Calculated properties

## monoclinic Al7Ga2P3As6 (Cm)
LDA results
remark: doubtful
electron effective mass: 0.33 m_0

## monoclinic Sn3PtS6Se2 (Cm)
PBE+D3(BJ) results
electron effective mass: 0.59 m_0